First-principles data

One NH3 molecule in amorphous-phase SiO2 (at one cell's bottleneck, in a ring of 10 Si and 10 O atoms, centred 2.48 Å from the nearest atom of the undisturbed glass, closest contact H to O 2.11 Å, at the transition state) was studied in r2SCAN+rVV10 (remark: a learned potential made the glass; a lower path may be missing), where its atoms-in-molecules (AIM) net molecular charge equals 0.04 e, its max. bond length (molecule) equals 1.019 Å, its maximum host-atom displacement equals 0.35 Å and its glass strain energy equals 0.46 eV.